According to r2SCAN's bands and phonons, by Fröhlich's formula, Au2SrO4 (space group No. 88) has a Fröhlich polaron coupling constant (electron or hole, whichever is larger) of 2.6.